Simulation summary

Formula	System	Functional	Remark	Adsorption energy of the pre-reaction complex (negative if exothermic) [eV]	Energy change on forming the product from the separated reactants [eV]
(110)-oriented silicon in which every top surface atom carries one H atom	etch step (*Si)(*SiH)2SiF + HCl(g) → (*SiH)2SiClF + *SiH (HCl breaking the Si-Si back bond), simulation box with 1.25 nm² in-plane area	HSE06-D3(BJ)//r2SCAN+rVV10	not checked against measurements	-0.25	-0.55